PET-OMat-S (machine-learned potential) gives a neutral selenium-on-sulfur antisite (Se_S) (site 1 of 3) in Mg2SSe (space group No. 8) (supercell size: 36 atoms, reference: pure elements) a formation energy E_f of 0.35 eV.
PET-OMAD-S (machine-learned potential) gives a neutral silver-site vacancy (V_Ag) in AgCuIn4 (space group No. 97) (supercell size: 24 atoms, reference: pure elements) a formation energy E_f of 0.38 eV.